First-principles data

At the vdW-DF level, the (110) facet of HfAuAg (#123) (7.5 Å film) shows a computed bandgap of 0.00 eV. According to HISS, a (11-20)-oriented film of Y<sub>2</sub>PtAs<sub>2</sub> (about 8 Å thick (on the ordered crystal's own axes), with Ag for the outermost Pt) has a computed bandgap of 0.00 eV. According to HSE06+D3(BJ), an atomically thin sheet of Cr<sub>2</sub>Te<sub>2</sub>BrI (#25) (2 layers) has a computed bandgap of 0.00 eV. At the hybrid DFT (HSE06) level, the (11-20) facet of MgSc<sub>2</sub>O (#160) (4.8 Å film) shows a computed bandgap of 0.00 eV. At the hybrid DFT (HSE06) level, the (100) surface of KLiCu2Cl4 (I222) (12.7 Å film) shows a computed bandgap of 4.05 eV. At the DFT-PBEsol level, the (100) facet of LaAu<sub>2</sub>GaSn (#129) (9.1 Å film) shows a computed bandgap of 0.00 eV. According to HISS, the (11-20) facet of MgZn<sub>2</sub>P<sub>2</sub> (#164) (3.9 Å film) has a computed bandgap of 2.47 eV. In the lab, bulk FePd3 (Pm-3m) shows a band gap of 0 eV (a metal, no gap). At the hybrid DFT (HSE06) level, the (311) surface of L12 FePd3 (Pm-3m) (5.8 Å film) shows a computed bandgap of 0.00 eV. According to HISS, a (10-10)-oriented film of RuCoCu (about 9 Å thick, with Pd for the outermost Cu) has a computed bandgap of 0.00 eV. At the DFT (r2SCAN) level, the (11-20) surface of Hf2GeN (P63/mmc) (4.8 Å film) shows a computed bandgap of 0.00 eV. At the r2SCAN+SOC level, TaWMo<sub>2</sub>Ge<sub>4</sub>Si<sub>4</sub> (#44) shows a computed bandgap of 0.00 eV. At the r2SCAN+rVV10 level, the (101) facet of Ti<sub>3</sub>WIr<sub>2</sub> (#123) (8.8 Å film) shows a computed bandgap of 0.00 eV.